Task: estimate the r2SCAN+SOC result for Ag2AlCuSc4 [R-3m, rhombohedral].
Answer: calculated band gap 0.00 eV

Task: estimate the DFT-HSE06 result for gallium arsenide [Cmcm, orthorhombic] (remark: doubtful: it includes the strain energy of another functional's geometry).
Answer: heat of formation -0.06 eV atom⁻¹
In the lab, GaAs (F-43m) shows a formation enthalpy of -17 kcal/mol, or -0.369 eV/atom (298 K).

Q: What does DFT-r2SCAN give for Cu2HgO4Si [Pmn2_1, orthorhombic] (-0.75% [010] uniaxial strain)?
A: The calculated band gap is 0.00 eV.

Task: estimate the SevenNet-0 (machine-learned potential) result for Cr3Cu2S8Sb [R-3m, rhombohedral].
Answer: elastic tensor component C44 28.11 GPa, Poisson's ratio ν_H in the Hill approximation 0.315, polycrystalline longitudinal sound velocity 5.151 km/s, transverse sound velocity v_t of the polycrystalline aggregate 2.675 km/s and Θ_D (elastic) 339.1 K

Q: What does PBEsol+D3 give for AgSbSe2 [P4mm]?
A: The density of electronic states g(E) within roughly 0.4 eV on either side of the Fermi level is 0.295 states/eV per atom.

Task: estimate the DFT-PBEsol result for Pu3Sn [P4mm, tetragonal].
Answer: mass per unit volume 15.03 g cm⁻³, mean nearest-neighbour distance 3.166 Å, cell parameter a 4.534 Å, c-axis length 4.573 Å and mean distance d_avg of the 12 nearest atoms from the Sn site 3.215 Å

Task: estimate the HISS+SOC result for UCd2O5 [C2/c] (+3% biaxial strain in the (001) plane, other dimensions held) (remark: doubtful).
Answer: hole eff. mass (directional harmonic avg.) 2.733 m_e

Q: What does DFT-r2SCAN give for C2InOTi4 [P-6m2, hexagonal]?
A: The heat of formation is -1.40 eV atom⁻¹.